Computed values

moly disilicide (MoSi2) (space group I4/mmm), vacancy-mediated cobalt diffusion, Si-site substitutional–vacancy pair, vacancy also on the Si site
functional: RPBE on r2SCAN geometries
remark: the same calculation in r2SCAN missed its lab check; may not be converged with the cell's size; an upper bound
activation energy of diffusion at a fixed vacancy concentration: 0.54 eV

vanadium aluminium carbide (V2AlC) (space group P63/mmc), vacancy-mediated manganese diffusion, Al-site substitutional–vacancy pair, vacancy also on the Al site
functional: optB86b-vdW on r2SCAN geometries
remark: the same calculation in r2SCAN missed its lab check
activation energy of diffusion at a fixed vacancy concentration: 0.97 eV

tungsten silicide (WSi2) (space group I4/mmm), vacancy-mediated antimony diffusion, Si-site substitutional–vacancy pair, vacancy also on the Si site
functional: RPBE on r2SCAN geometries
remark: the same calculation in r2SCAN missed its lab check; may not be converged with the cell's size
activation energy of diffusion at a fixed vacancy concentration: -0.02 eV

scandium trialuminide (Al3Sc) (space group Pm-3m), vacancy-mediated osmium diffusion, Al-site substitutional–vacancy pair, vacancy also on the Al site
functional: optB86b-vdW on r2SCAN geometries
remark: the same calculation in r2SCAN missed its lab check
activation energy of diffusion at a fixed vacancy concentration: 2.20 eV

iridium monosilicide (IrSi) (space group Pnma), vacancy-mediated tantalum diffusion, substitutional on the Ir site, paired with an Ir vacancy, b < a < c setting
functional: DFT-r2SCAN
remark: this method missed its lab check; an upper bound
activation energy of diffusion at a fixed vacancy concentration: 3.13 eV

Ta2AlC (space group P63/mmc), K migration by the vacancy mechanism, on Al's site, paired with a vacancy of Al
functional: DFT-r2SCAN
remark: this method missed its lab check
activation energy of diffusion at a fixed vacancy concentration: 0.49 eV

TiN (space group Fm-3m), Ga migration by the vacancy mechanism, on N's site, paired with a vacancy of N
functional: RPBE on r2SCAN geometries
remark: the same calculation in r2SCAN missed its lab check
activation energy of diffusion at a fixed vacancy concentration: 2.52 eV

Ti2AlN (titanium aluminum nitride) (space group P63/mmc), vacancy-mediated chromium diffusion, Al-site substitutional–vacancy pair, vacancy also on the Al site
functional: PBEsol on r2SCAN geometries
remark: the same calculation in r2SCAN missed its lab check
activation energy of diffusion at a fixed vacancy concentration: 0.89 eV

zirconium(III) nitride (ZrN) (space group Fm-3m), vacancy-mediated rhodium diffusion, N-site substitutional–vacancy pair, vacancy also on the N site
functional: RPBE on r2SCAN geometries
remark: the same calculation in r2SCAN missed its lab check
activation energy of diffusion at a fixed vacancy concentration: 3.02 eV

TiTaN2 (titanium tantalum nitride) (space group I41/amd), vacancy-mediated manganese diffusion, alloy with ordered site occupancy, diffusing atom at a N lattice site, forming a pair with a missing N atom
functional: DFT-r2SCAN
remark: this method missed its lab check; a lower path may be missing
activation energy of diffusion at a fixed vacancy concentration: 1.84 eV

intermetallic IrAl (space group Pm-3m), vacancy-mediated bismuth diffusion, Al-site substitutional–vacancy pair, vacancy also on the Al site
functional: RPBE on r2SCAN geometries
remark: the same calculation in r2SCAN missed its lab check; an upper bound
activation energy of diffusion at a fixed vacancy concentration: 1.24 eV

vanadium(III) nitride (VN) (space group P-6m2), vacancy-mediated yttrium diffusion, V-site substitutional–vacancy pair, vacancy also on the V site
functional: DFT-r2SCAN
remark: this method missed its lab check; a structure wasn't relaxed in its final electronic state
activation energy of diffusion at a fixed vacancy concentration: 1.49 eV

zirconium(IV) carbide (ZrC) (space group Fm-3m), vacancy-mediated molybdenum diffusion, Zr-site substitutional–vacancy pair, vacancy also on the Zr site
functional: PBEsol on r2SCAN geometries
remark: the same calculation in r2SCAN missed its lab check; a lower path may be missing
activation energy of diffusion at a fixed vacancy concentration: 4.99 eV

gold dialuminide (AuAl2) (space group Fm-3m), vacancy-mediated calcium diffusion, Al-site substitutional–vacancy pair, vacancy also on the Al site
functional: RPBE on r2SCAN geometries
remark: the same calculation in r2SCAN missed its lab check; may not be converged with the cell's size
activation energy of diffusion at a fixed vacancy concentration: 0.43 eV

ditantalum carbide (Ta2C) (space group P-3m1), vacancy-mediated lanthanum diffusion, Ta-site substitutional–vacancy pair, vacancy also on the Ta site
functional: optB86b-vdW on r2SCAN geometries
remark: the same calculation in r2SCAN missed its lab check
activation energy of diffusion at a fixed vacancy concentration: 2.01 eV

tungsten hemicarbide (W2C) (space group P-31m), vacancy-mediated yttrium diffusion, W-site substitutional–vacancy pair, vacancy also on the W site
functional: PBEsol on r2SCAN geometries
remark: the same calculation in r2SCAN missed its lab check
activation energy of diffusion at a fixed vacancy concentration: 3.04 eV